Calculated properties

Q: What does harmonic transition-state theory on r2SCAN+rVV10//rev-vdW-DF2 give for the reaction Ru(PhEt)(chd)* + O* → Ru(PhEt)* + cyclo[CH(O)CH2CH2CHCHCH]* on Ru(10-11) (PhEt: ethylbenzene, chd: 1,3-cyclohexadiene) (remark: the same calculation in rev-vdW-DF2 missed its lab check on barriers; a lower path, on which other bonds change too, may exist; the path's real top is probably higher; only an estimate, as no saddle converged)?
A: The log10 of the backward rate constant in s⁻¹ (300 °C, per site at unit coverages) is -43.2.

Q: What does RPBE//rev-vdW-DF2 give for CHCHCHCHCH adsorbed on Co/Si-terminated CoSi2(110) (remark: the same calculation in rev-vdW-DF2 missed its lab check)?
A: The formation energy (against CH4(g) and H2(g)) is 6.53 eV.

Q: What does DD-r2SCAN give for a titanium vacancy (VTi) in anatase titanium dioxide (net magnetization 1 μB (q = -1), 0 μB (q = -2), metastable geometry for q = -2) (remark: one charge is never the lowest (negative U); the host also self-traps holes; such values missed their lab check)?
A: The vertical emission energy if radiative (hole capture at charge -2) is 0.92 eV.

Q: What does HSE06 give for the zirconium–lanthanum complex (ZrAl–LaAl) in α-alumina (charge -1, spin 1, about C1 symmetry, nucleus: Zr with 6 O at 2.08 to 2.24 Å, part of the defect and with the most spin) (remark: hardly checked against measurements for such a metal; much of the isotropic part may be the PAW potential's error; the isotropic part is numerically unsure by about 3 MHz; the orbital term is left out, and may be large; the isotropic part lacks core polarization)?
A: The principal ⁹¹Zr hyperfine value (smallest in size) is 28.9 MHz, the principal ⁹¹Zr hyperfine value (middle in size) is 63.5 MHz and the principal ⁹¹Zr hyperfine value (largest in size) is 68.4 MHz.

Task: estimate the rev-vdW-DF2 result for the TS geometry for migration of atomic nitrogen into the Al$_3$Ta(110) surface terminated by Al (most weakly held atom of an adsorbed N layer, 4.3 atoms per nm² (3 per cell), remainder left on the surface, between the shallow (≤ 2.15 Å) and deeper (2.15–5 Å) minima, both lowest-energy sites).
Answer: height of N above the clean surface's top atoms -3.12 Å, distance from N to the nearest Al 1.84 Å, distance from N to the nearest Ta 1.98 Å, distance from N to the nearest other N of the layer 4.64 Å and Bader charge of N -2.09 e

Q: What does r2SCAN on HSE06 geometries give for the zirconium–tin complex (ZrSi–SnSi) in alpha-quartz silica in No. 154 (charge +1, spin 1/2, about C1 symmetry, nucleus: Zr with 6 O at 1.89 to 2.74 Å, part of the defect, 2.33 Å from the atom with the most spin) (remark: the isotropic part lacks core polarization; in a test radical the isotropic part was over 25% off the all-electron value)?
A: The axial ⁹¹Zr hyperfine coupling b (A∥ = a + 2b) is 0.23 MHz.

Task: estimate the r2SCAN result for the tin–phosphorus complex (SnIn–PIn) in indium phosphide (lowest-energy structure taken separately for each charge) (remark: the pair may not be bound).
Answer: transition level above valence band (+2/+1) 0.44 eV, pressure coefficient of the transition level's height above the valence band (+2/+1) -17 meV/GPa and pressure coefficient of the transition level's depth below the conduction band (+2/+1) 103 meV/GPa

Q: What does r2SCAN+rVV10 give for polar orthorhombic ZrO$_2$ (space group 29) with cation-site Lu at 6.25% and compensating O vacancies on 1.56% of the O sublattice (Zr$_{30}$Lu$_2$O$_{63}$ SQS (one configuration), (111) film strained biaxially by 0%, collective polarization reversal, o-t-o path) (remark: this method missed its lab check; real films switch at far lower fields)?
A: The intrinsic coercive field from the path's steepest slope (forward) is 7.9 MV/cm and the intrinsic coercive field from the path's steepest slope (backward) is 7.0 MV/cm.

Q: What does HSE06 on r2SCAN+rVV10 geometries give for (Li, Al)-codoped ZnO in the rocksalt structure (4.17% and 4.17% of cation sites, respectively) (fully relaxed Zn$_{44}$Li$_2$Al$_2$O$_{48}$ supercell, one special quasi-random structure) (remark: this method missed its lab check)?
A: The computed band gap (counting any defect levels) is 2.94 eV.

Task: estimate the RPBE//rev-vdW-DF2 result for the reaction CCHCHCHC* → CHCHCHC* + C* on Ir(111) precovered with 3.9 N per nm² (1.03 nm² cell) (remark: not checked against measurements).
Answer: reaction energy (each species adsorbed separately) 1.43 eV

Task: estimate the r2SCAN ΔSCF on r2SCAN+rVV10 geometries result for an O atom (bonded to C and Ti, and to Mo of the surface; one of 4 alike) of intact adsorbed Ti(OMe)4 on bare Mo(110) surface (adsorbed at an areal density of 0.89/nm²) (remark: its lab check passed, but had no case like this).
Answer: core-level O 1s binding energy (from the Fermi level, calibrated to one measured line) 531.55 eV

Q: What does HSE06+D3(BJ) give for the H interstitial near the amorphous Al$_2$O$_3$/monolayer WSe$_2$ interface (monolayer WSe$_2$, 0.4 Å from interface 2, O CN = 1 at q = +1, Al CN = 1 at q = -1) (remark: one site in one model; includes a wider rearrangement of the stack; not converged with the cell's size; its depth differs with its charge; this method missed its lab check)?
A: The transition level above valence band of monolayer WSe2 (+1/-1) is 1.56 eV, the transition level below conduction band of monolayer WSe2 (+1/-1) is 0.19 eV, the transition level above valence band of amorphous Al2O3 (+1/-1) is 3.75 eV and the transition level below conduction band of amorphous Al2O3 (+1/-1) is 1.68 eV.

Q: What does PBEsol on r2SCAN geometries give for platinum replacing carbon (PtC) in ditungsten carbide in No. 162 (lowest-energy inequivalent site, rich limits bounded by the elemental phases or spontaneous vacancy formation, competing compounds not considered) (remark: not checked against measurements)?
A: The solution energy (W-rich, Pt from bulk Pt) is 4.77 eV and the solution energy (C-rich, Pt from bulk Pt) is 4.98 eV.

Task: estimate the r2SCAN ΔSCF on HSE06 geometries result for a Ga atom (bonded to 4 N at 1.94 to 1.96 Å; 1.9 Å from the defect's centre; 1.6 Å into the Al0.25Ga0.75N from the interface at the N face (000-1) of Al0.25Ga0.75N) at an N dangling bond (backed by three Ga) (charge 0; spin moment 1 μB; 1.2 Å into the Al0.25Ga0.75N from the interface at the N face (000-1) of Al0.25Ga0.75N) in a stack of Al$_{0.25}$Ga$_{0.75}$N(0001) with an overlayer of Al$_2$O$_3$ (remark: atoms' shifts narrowly missed their lab check; one small model of the interface; the glass has partly ordered; the mean of any spin-split line).
Answer: core-level Ga 2p binding-energy shift (relative to the same atom without the defect) -0.11 eV

Task: estimate the G0W0@ωB97X-D3(BJ)//ωB97X-D3(BJ) result for gaseous MoMeCl (name: chloro(methyl)molybdenum) (remark: not checked against measurements).
Answer: binding energy of occupied level 1 (counted from the highest, with levels of like energy grouped) 8.4 eV, binding energy of occupied level 2 (counted from the highest, with levels of like energy grouped) 8.4 eV, binding energy of occupied level 3 (counted from the highest, with levels of like energy grouped) 8.9 eV, binding energy of occupied level 4 (counted from the highest, with levels of like energy grouped) 10.2 eV, binding energy of occupied level 5 (counted from the highest, with levels of like energy grouped) 10.6 eV and binding energy of occupied level 6 (counted from the highest, with levels of like energy grouped) 11.2 eV

Task: estimate the PBEsol with a finer k-mesh on r2SCAN+rVV10 geometries result for the Mo(110)/wz-ZnO(0001)/Mo(110) heterostructure under short-circuit conditions (8 cation planes, bcc Mo electrodes strained to the film, single domain) (remark: the same calculation in r2SCAN+rVV10 missed its lab check; an interface reacted; carriers spilled into the film in r2SCAN+rVV10, so barriers and fields reflect a pinned band edge, not the interface; includes any change in the interface's bonding).
Answer: change in the electron barrier on polarization switching (pointing away from the electrode minus toward it) -0.08 eV